crystal & symmetry & method & polycrystalline Poisson's ratio ν (Hill average) & aggregate compressional wave velocity V$_{P}$ [km/s] & aggregate shear-wave velocity V$_{S}$ [km/s] & Debye temperature from elastic constants [K] \\
\hline
Ba$_{2}$HfTaO$_{6}$ & Fm$\bar{3}$m, cubic & DFT-PBEsol & 0.278 & 5.948 & 3.299 & 454.9 \\